Calculated properties

Within r2SCAN, RhPt$_2$Cu (space group R$\bar{3}$m, #166) is found to have a volume per atom of 14.1 A^3/atom. Within r²SCAN+rVV10, KZnNpSe3 (space group Cmcm) is found to have a volume per atom of 28.0 A^3/atom. Li4RhO4 (space group P-1) was studied in r2SCAN, where its volume per atom equals 10.1 A^3/atom. SrY$_2$CrN$_4$ (space group Cmcm, #63) was studied in r2SCAN, where its volume per atom equals 14.8 A^3/atom. Within r2SCAN, YCo$_2$NiB (space group P4/mmm, #123) is found to have a volume per atom of 12.6 A^3/atom. La7RuPt4 (space group Cm) was studied in r2SCAN, where its volume per atom equals 29.1 A^3/atom. PuRhH$_4$ (space group Cmcm, #63) was studied in r2SCAN, where its volume per atom equals 9.7 A^3/atom. Within r²SCAN+rVV10, Sr$_6$Rh$_2$NI$_3$ (space group C2/m, #12) is found to have a volume per atom of 30.5 A^3/atom. Within r2SCAN, CaYAl$_6$ (space group Pmm2, #25) is found to have a volume per atom of 20.2 A^3/atom. Within r2SCAN, Ca$_2$Ni$_4$SnAs$_3$ (space group P$\bar{4}$m2, #115) is found to have a volume per atom of 16.9 A^3/atom. Ba$_5$ScS$_6$ (space group C2/m, #12) was studied in r²SCAN+rVV10, where its volume per atom equals 29.2 A^3/atom. Ca3Ga4Ge2 (space group P-62m) was studied in r2SCAN, where its volume per atom equals 21.2 A^3/atom. Within r2SCAN, BaMn$_2$Ge$_2$ (space group I4/mmm, #139) is found to have a volume per atom of 21.9 A^3/atom. Within r2SCAN, Ca$_4$In$_3$Sn (space group P4/mmm, #123) is found to have a volume per atom of 28.3 A^3/atom. Within r2SCAN, V$_5$WCr$_6$ (space group Cmmm, #65) is found to have a volume per atom of 12.9 A^3/atom. Within r²SCAN+rVV10, K$_3$PaSn$_2$S$_6$ (space group C2/m, #12) is found to have a volume per atom of 26.8 A^3/atom.